When NbN (Fm-3m) (under a constant hydrostatic tension of 2 GPa, in tension along [111], other stresses relaxed, stress and strain counted from the hydrostatic state) is calculated with r²SCAN (remark: in r2SCAN the structure is unstable, or nearly so, even before it's strained), the true stress at 15% elongation is 25.2 GPa, the true stress at 17.5% elongation is 32.2 GPa, the true stress at 20% elongation is 40.0 GPa, the true stress at 22.5% elongation is 48.1 GPa, the true stress at 25% elongation is 56.2 GPa and the true stress at 27.5% elongation is 63.8 GPa.
When the indium arsenide InAs (F-43m) (tensile loading in the [210] direction, uniaxial stress state) is calculated with r²SCAN, the true stress at 1% elongation is 0.65 GPa, the true stress at 2.5% elongation is 1.63 GPa, the true stress at 5% elongation is 3.24 GPa, the true stress at 7.5% elongation is 4.76 GPa, the true stress at 10% elongation is 6.16 GPa and the true stress at 12.5% elongation is 7.39 GPa.